VCrC2 (space group R-3m); r²SCAN (remark: With all its spins parallel, the crystal lies 13 meV per spin above this order in r2SCAN, which is far more than in the model. So its spins don't follow the model, and none of these values can be relied on); Curie Weiss temperature 309 K
CoCuZnGa (space group P4mm); r²SCAN (remark: With all its spins parallel, the crystal lies 20 meV per spin above this order in r2SCAN, which is far less than in the model. So its spins don't follow the model, and none of these values can be relied on); Curie Weiss temperature -137 K
TiTe (space group Pnma); r²SCAN (remark: The state that began with all its spins parallel has moments of quite other sizes, and lies 32 meV per spin above this order in r2SCAN, which is far more than in the model. So its spins don't follow the model, and none of these values can be relied on); Curie Weiss temperature 222 K
NiRhO₄ (space group Cmmm); r²SCAN; Curie Weiss temperature 245 K
SrFe2Si2 (space group I4/mmm); r²SCAN (remark: With all its spins parallel, the crystal lies 32 meV per spin above this order in r2SCAN, which is far less than in the model. So its spins don't follow the model, and none of these values can be relied on); Curie Weiss temperature -1130 K
Eu₅Si₃ (space group I4/mcm); r2SCAN+U; Curie Weiss temperature 61 K
MgMnO₂ (space group R-3m); r²SCAN; Curie Weiss temperature -320 K
ScMoMn (space group Imma); r²SCAN; Curie Weiss temperature -630 K
PbFCl-type EuBrF (space group P4/nmm); r2SCAN+U; Curie Weiss temperature 0.55 K
Cr₂GeC (space group R-3m); r²SCAN (remark: With all its spins parallel, the crystal lies 30 meV per spin above this order in r2SCAN, which is far more than in the model. So its spins don't follow the model, and none of these values can be relied on); Curie Weiss temperature 1330 K
Y8Ag2In (space group C2/m); r²SCAN; Curie Weiss temperature 66 K
LaCr2C2 (space group I4/mmm); r²SCAN (remark: The state that began with all its spins parallel has moments of quite other sizes, and lies 66 meV per spin above this order in r2SCAN, which is far less than in the model. So its spins don't follow the model, and none of these values can be relied on); Curie Weiss temperature -57 K
ZrTi₆Mo₂ (space group P-3m1); r²SCAN; Curie Weiss temperature 140 K
Ni2IrPd (space group P4/mmm); r²SCAN; Curie Weiss temperature 292 K
La₆CoZnIn₂ (space group R-3); r²SCAN; Curie Weiss temperature -81 K
Eu₂GeI₆ (space group P-31m); r2SCAN+U; Curie Weiss temperature 4.2 K